Calculated properties

crystal	method	SCPH anharmonicity score at room temperature for the structure relaxed by a PBEsol-corrected machine-learned interatomic potential
double perovskite Cs2NaErCl6	self-consistent phonons (a learned potential corrected by PBEsol, on DFT's structure as the potential relaxed it when warm)	0.38
tetragonal perovskite cesium strontium chloride	self-consistent phonons (a learned potential corrected by PBEsol, on DFT's structure as the potential relaxed it when warm)	0.41